DFT results

We ran vdW-DF-C09 on Y$_2$AuZnSi$_2$ [P-6m2] (remark: without LO-TO splitting) and found that its top zone-centre optical mode is 357 cm^-1.
We ran GGA-PBEsol on HfPbGe$_2$O$_8$ [Cmm2] (remark: without LO-TO splitting) and found that its top zone-centre optical mode is 776 cm^-1.